Computed values

Calculations on the reaction [C5H8O2]H* + RuO4 → [C5H8O2]ORuO2(OH)* at a full inhibitor layer of pivalic acid (bound by tBuCOOH + OH* → C5H9O2* + H2O; 2.8 per nm²) on amorphous SiO2 surface bearing 4.1 OH groups per nm² (1.45 nm² cell) with r2SCAN+rVV10 (remark: one patch of a glass that a learned potential made; the slab has a lower form) yield a Bader charge on the reacting C atom in the transition state of -0.09 e and a Bader charge on the reacting H atom in the transition state of 0.41 e.
Calculations on the reaction butanal → C4H7O* + H* (by C-H scission) on clean Pt(111) (1.07 nm² cell) with r2SCAN+rVV10 (remark: its electronic state is in doubt) yield a Bader charge on the reacting C atom in the transition state of 0.65 e and a Bader charge on the reacting H atom in the transition state of 0.00 e.
With r2SCAN+rVV10, we obtain for the reaction C3H8(g) → CH(CH3)2* + H* (dissociative adsorption; CH(CH3)2 goes to the Ga rest atom and H to the Ga adatom) at an adatom and the nearest rest atom (bare Ga and bare Ga) on clean GaN(0001)-2×2 with Ga adatoms (1.05 nm² cell) a Bader charge on the reacting C atom in the transition state of -0.33 e and a Bader charge on the reacting H atom in the transition state of -0.10 e.
Calculations on the reaction Ru(EtCp)2 → C14H17Ru* + H* (by C-H scission, on the surface's metal atoms; Ru(EtCp)2 = bis(ethylcyclopentadienyl)ruthenium) at a full inhibitor layer of isopropanol (bound by iPrOH → C3H7O* + ½ H2; 5.0 per nm²), less one molecule per cell, on clean (100) surface of TiN (1.78 nm² cell) with r2SCAN+rVV10 yield a Bader charge on the reacting C atom in the transition state of -0.33 e and a Bader charge on the reacting H atom in the transition state of -0.23 e.
Calculations on the reaction Ru(tmm)(CO)3 → Ru(tmm)(CO)2* + CO* (Ru(tmm)(CO)3 = tricarbonyl(trimethylenemethane)ruthenium) at a full inhibitor layer of 3-hexyne (bound by hexyne → C6H9* + ½ H2; 3.2 per nm²) on bare Ru(0001) (1.57 nm² cell) with r2SCAN+rVV10 yield a Bader charge on the reacting C atom in the transition state of 1.11 e.
Calculations on the reaction [C5H3N]H* + RuO4 → [C5H3N]ORuO2(OH)* at a full inhibitor layer of pyridine (bound by pyridine → C5H4N* + ½ H2; 4.7 per nm²) on clean Cu(111) (1.48 nm² cell) with r2SCAN+rVV10 yield a Bader charge on the reacting C atom in the transition state of 0.21 e and a Bader charge on the reacting H atom in the transition state of 0.08 e.
Calculations on the reaction HfCp(NMe2)3 → C11H22HfN3* + H* (by C-H scission; HfCp(NMe2)3 = (cyclopentadienyl)tris(dimethylamido)hafnium) at a full inhibitor layer of pyrrole (bound by pyrrole → C4H4N* + ½ H2; 4.7 per nm²), less one molecule per cell, on clean W(110) (1.48 nm² cell) with r2SCAN+rVV10 yield a Bader charge on the reacting C atom in the transition state of 0.39 e and a Bader charge on the reacting H atom in the transition state of -0.31 e.
Calculations on the reaction Mo(CO)6 → Mo(CO)5* + CO* at a full inhibitor layer of aniline (bound by aniline → C6H6N* + ½ H2; 2.6 per nm²) on clean Mo(110) (1.54 nm² cell) with r2SCAN+rVV10 yield a Bader charge on the reacting C atom in the transition state of 0.34 e.